When the initial uptake of RuO4 after the inhibitor butanoic acid (100 Pa; a full layer wherever it stays) on bare Cu(111) versus methylated amorphous SiO2 (a model of SiOCH), with 2.8 Si-CH3 and 1.4 OH per nm² (precursor at 10 Pa) is calculated with transition-state theory on optB88-vdW//r2SCAN+rVV10 (no better than guessing on published processes) (remark: r2SCAN+rVV10 missed its lab check on sticking probabilities; first steps on ideal surfaces, not a film's selectivity; one patch of a glass that a learned potential made; the slab may have a lower form; this approach missed its lab check on selectivity; uptake on Cu(111) is rough; uptake on SiOCH may be too low), the log10 of the uptake selectivity for Cu(111) over SiOCH (ratio of rates) at 150 °C is -1.2.